First-principles data

tetragonal UAs2 (No. 129) / vdW-DF3-opt2 / cell parameter a 3.948 Å / length of lattice vector c 8.026 Å; vs experiment: a = 3.962, c = 8.134 Å